Calculated properties

Formula & Space group & Case & Method & Theoretical energy gap [eV] \\
\hline
MgScAuCu & F$\bar{4}$3m & keeping the MgScIrCu lattice & HSE12s & 0.00 \\